Simulation summary

1. initially bare α-quartz SiO2(0001), closed by siloxane bridges, after adsorbing 1.4 HBr per nm², 1.44 nm² cell: r2SCAN+rVV10 (remark: a rebuilt layer, which a real surface needn't reach; from a provisional projection) H-O ICOHP (avg.), added H attached to 1 O -9.62 eV, average covalent bond order ICOBI between H and O for newly added H bonded to 1 O 0.72
2. fluorinated α-Al2O3(0001) with 15.3×10¹⁴ bridging F/cm², after adsorbing 4.4×10¹⁴ HF/cm², surface area of 1.37 nm² per cell: r2SCAN+rVV10 (remark: a rebuilt layer, which a real surface needn't reach; from a provisional projection) H-O ICOHP (avg.), added H attached to 1 O -8.41 eV, average covalent bond order ICOBI between H and O for newly added H bonded to 1 O 0.65